Relaxed structures from a DFT study of these cases:
- bis(ethylbenzene)molybdenum adsorbed on Si(100)-(2×1), with one Cl on each dimer atom
- the reaction Mo(PhEt)2 → Mo(PhEt)* + PhEt (Mo(PhEt)2 = bis(ethylbenzene)molybdenum) on Si(100)-(2×1), with one Cl on each dimer atom

They can include metastable forms and reference structures, such as a clean host or a free molecule. Learned potentials proposed many of the starting structures, and made any amorphous part.

A slab (C8Cl8H26MoSi56, net moment 1 μB), relaxed in r2SCAN+rVV10 with the first 32 atoms held:
99
Lattice="10.8715 0 0 0 10.8715 0 0 0 32.5" pbc="T T F"
H 0.805 0.805 6.004
H 6.24 0.804 6
H 1.913 1.913 6.004
H 7.35 1.914 6
H 3.523 3.523 6.004
H 8.958 3.522 6
H 4.63 4.63 6.004
H 10.068 4.632 6
H 0.804 6.24 6
H 6.241 6.241 6.004
H 1.914 7.35 6
H 7.348 7.348 6.004
H 3.522 8.958 6
H 8.959 8.959 6.004
H 4.632 10.068 6
H 10.066 10.066 6.004
Si 0 0 6.927
Si 5.436 0 6.927
Si 2.718 2.718 6.927
Si 8.154 2.718 6.927
Si 0 5.436 6.927
Si 5.436 5.436 6.927
Si 2.718 8.154 6.927
Si 8.154 8.154 6.927
Si 4.077 1.359 8.286
Si 9.513 1.359 8.286
Si 1.359 4.077 8.286
Si 6.795 4.077 8.286
Si 4.077 6.795 8.286
Si 9.513 6.795 8.286
Si 1.359 9.513 8.286
Si 6.795 9.513 8.286
Si 8.14 0.016 9.644
Si 5.453 2.701 9.636
Si 10.853 2.736 9.635
Si 8.169 5.419 9.641
Si 2.696 5.463 9.641
Si 0.017 8.139 9.64
Si 5.419 8.168 9.639
Si 2.74 10.845 9.638
Si 1.351 1.345 10.913
Si 4.082 4.088 10.918
Si 6.796 6.801 10.935
Si 9.515 9.507 10.94
Si 6.79 1.358 11.057
Si 9.517 4.08 11.057
Si 1.359 6.809 11.07
Si 4.075 9.497 11.065
Si 2.711 2.721 12.185
Si 5.429 5.441 12.237
Si 8.154 8.153 12.244
Si 0.013 10.864 12.24
Si 8.158 2.716 12.431
Si 10.86 5.457 12.444
Si 5.445 10.847 12.437
Si 2.717 8.157 12.478
Si 4.004 1.407 13.635
Si 9.555 1.28 13.681
Si 1.407 4.009 13.651
Si 6.772 4.164 13.682
Si 4.144 6.734 13.733
Si 9.448 6.867 13.724
Si 6.86 9.443 13.719
Si 1.299 9.581 13.745
Si 4.948 3.205 14.745
Si 2.178 0.594 14.83
Si 0.459 2.243 14.831
Si 3.246 4.854 14.801
Si 7.649 5.953 14.911
Si 5.945 7.647 14.909
Si 10.362 8.665 14.91
Si 8.66 10.364 14.896
Cl 8.162 0.028 16.84
Cl 5.426 2.682 16.789
Cl 10.832 2.755 16.788
Cl 2.734 0.439 16.899
Cl 2.8 4.989 16.899
Cl 8.112 5.423 16.864
Cl 5.392 8.143 16.852
Cl 0.037 8.164 16.853
Mo 3.312 2.74 18.288
H 5.438 10.723 18.463
H 6.515 1.905 19.509
H 6.799 10.34 19.51
C 5.789 10.749 19.497
H 1.059 1.437 19.657
H 1.005 3.941 19.709
H 3.222 0.222 19.827
C 3.214 1.296 19.942
C 1.967 1.994 19.851
C 1.935 3.412 19.861
H 3.166 5.209 19.886
C 5.783 1.295 20.049
C 4.454 1.999 19.998
C 4.406 3.437 20.031
H 5.334 3.995 19.99
C 3.166 4.132 19.974
H 5.16 10.08 20.088
H 6.116 1.284 21.095
